At the r2SCAN+rVV10 level, an SnS-type monolayer of SnSe (at -2% strain along the zigzag axis with the other axis held, in a form with the cell's two metals shifted opposite ways, on the polar form's lattice) (remark: not checked against measurements) shows an energy relative to the polar form of 60.84 meV per 4-atom cell.
At the rev-vdW-DF2 level, NH* on Co/Si-terminated CoSi(100) (surface cell area 1.17 nm²) (remark: the surface itself rearranges) shows a work function (17.9 per nm²) of 3.87 eV, a mean Bader charge per adsorbate (17.9 per nm²) of -1.21 e, a work function (20.5 per nm²) of 4.39 eV and a mean Bader charge per adsorbate (20.5 per nm²) of -1.14 e.
At the HSE06 on r2SCAN geometries level, an In atom (bonded to 6 O; to 5 O without the defect; 2.73 Å from the defect) at an O vacancy holding two H (charge +2; as one H on metal and a hydroxyl; the missing O was bonded to 4 In; nearest metals In at 2.1 Å, In at 2.2 Å, In at 2.3 Å, In at 2.7 Å and In at 3.6 Å) in a-In–Ga–Zn–O with cation ratio In:Ga:Zn = 4:1:1 (remark: such values missed their lab check, which had only other elements; a learned potential made the glass; includes a lasting rearrangement of the glass) shows a quadrupole coupling C_Q of ¹¹⁵In of 349 MHz.
At the DD-PBE0 on HSE06 geometries level, a Fe dopant on an In site (Fe_In) in c-indium(III) oxide (charge +1, spin 2, on the In site with 6 O at a mean 2.19 Å, about C2 symmetry, nucleus: In with 6 O at 2.16 to 2.32 Å, 3.81 Å from the atom with the most spin, mean of 2 alike) (remark: the isotropic part lacks core polarization) shows an isotropic ¹¹⁵In hyperfine coupling a of 10.2 MHz and an axial ¹¹⁵In hyperfine coupling b (A∥ = a + 2b) of 0.55 MHz.
According to scalar-relativistic r2SCAN, an isolated K⁰–Ge⁰ atom pair (energetically lowest electronic state obtained) has a highest occupied orbital energy (0.5 Å apart) of -3.67 eV, a highest occupied orbital energy (0.6 Å apart) of -3.25 eV, a highest occupied orbital energy (0.7 Å apart) of -3.25 eV, a highest occupied orbital energy (0.8 Å apart) of -2.81 eV, a highest occupied orbital energy (0.9 Å apart) of -2.92 eV and a highest occupied orbital energy (1 Å apart) of -2.93 eV.
At the transition-state theory on ωB97M-V//r2SCAN+rVV10 level, the reaction Ru(tmm)(CO)3 → Ru(tmm)(CO)2* + CO (Ru(tmm)(CO)3 = tricarbonyl(trimethylenemethane)ruthenium) at a full inhibitor layer of pivalic acid (bound by tBuCOOH + OH* → C5H9O2* + H2O; 0.7 per nm²) on methyl-functionalized amorphous SiO2 (model of SiOCH) with 2.8 Si-CH3/nm² and 1.4 OH/nm² (A = 1.45 nm², P = 10 Pa) (remark: not checked against measurements; a spectator ligand has slipped on or left its metal; from a constrained structure, not a true saddle; one patch of a glass that a learned potential made; the constraint may raise the top; the slab may have a lower form; the true top may be higher; with estimated vibrations) shows a log10 of the net rate per site in s⁻¹, ignoring competing reactions (150 °C) of -19.0, a log10 of the net rate per site in s⁻¹, ignoring competing reactions (250 °C) of -15.5 and a log10 of the net rate per site in s⁻¹, ignoring competing reactions (350 °C) of -13.1.
According to r2SCAN, GaNiY [Pnma] (r²SCAN meta-GGA geometry, axes labelled c, a, b from longest to shortest) has a ballistic conductance per area (across the (001) plane) of 0.373 ×10¹⁵ S/m², a ballistic conductance per area (across the (100) plane) of 0.472 ×10¹⁵ S/m², a ballistic conductance per area (across the (010) plane) of 0.528 ×10¹⁵ S/m², a ballistic conductance per area (across the (110) plane) of 0.530 ×10¹⁵ S/m², a ballistic conductance per area (across the (101) plane) of 0.443 ×10¹⁵ S/m² and a ballistic conductance per area (across the (011) plane) of 0.495 ×10¹⁵ S/m².
According to r2SCAN, a Ga atom (bonded to 5 O and 1 H; to 5 O without the defect; 2.10 Å from the defect) at an O vacancy holding one H (charge -1; as H on metal; the missing O was bonded to 1 In, 2 Ga and 1 Zn; nearest metals Zn at 1.5 Å, Ga at 1.8 Å, Ga at 2.1 Å, Zn at 2.6 Å and In at 3.6 Å) in a-In–Ga–Zn–O with cation ratio In:Ga:Zn = 2:3:1 (remark: such values missed their lab check; a learned potential made the glass; metals trap two of the electrons, and in HSE06 such forms are almost never as stable as charge +1) has a quadrupole coupling C_Q of ⁷¹Ga of 21.0 MHz and a field-gradient asymmetry η of 0.39.
At the binary-encounter-Bethe (BEB) theory on Hartree-Fock orbitals with an ωB97M-V threshold level, gaseous LiCp (name: (cyclopentadienyl)lithium) (remark: not checked against measurements) shows an electron-impact ionization rate coefficient (Maxwellian electrons, kT = 2 eV) of 9.9e-16 m³/s, an electron-impact ionization rate coefficient (Maxwellian electrons, kT = 3 eV) of 5.4e-15 m³/s, an electron-impact ionization rate coefficient (Maxwellian electrons, kT = 5 eV) of 2.6e-14 m³/s and an electron-impact ionization rate coefficient (Maxwellian electrons, kT = 10 eV) of 1.1e-13 m³/s.
According to HISS, an interstitial C atom (C_i) in m-hafnia (net magnetization 0 μB (q = +4), 1 μB (q = +3), metastable geometry for q = +4) (remark: one charge is never the lowest (negative U); other motions may carry the capture; such barriers missed their lab check, and real ones can be far lower) has a Marcus capture barrier (electron capture at charge +4) of 0.18 eV.
At the LAK on r2SCAN geometries level, an O atom (bonded to 3 In; 3.81 Å from the defect) at interstitial H (charge +1; as a hydroxyl; nearest metals In at 2.5 Å, In at 2.6 Å, In at 2.7 Å, In at 2.9 Å and In at 3.0 Å) in amorphous In-Zn-O with In:Zn = 5:1 (remark: such values missed their lab check; a learned potential made the glass) shows a quadrupole coupling C_Q of ¹⁷O of 3.71 MHz.
According to ωB97M-V//ωB97X-D3(BJ), the gas-phase dissociation MoO2⁻ → MoO + O⁻ (remark: not checked against measurements) has a dissociation energy at 0 K of 6.87 eV.